Simulation summary

an O vacancy near the interface of orthorhombic HfO2(100) on amorphous SiO2 (0.7 Å into the orthorhombic HfO2 from interface 1, at a site bonded to 2 Hf) was studied in TASK (remark: one site in one model; a lower state of another sort isn't counted; the same calculation in HSE06 missed its lab check), where its position of the +2/+1 level above the valence-band top of orthorhombic HfO2 equals 3.93 eV.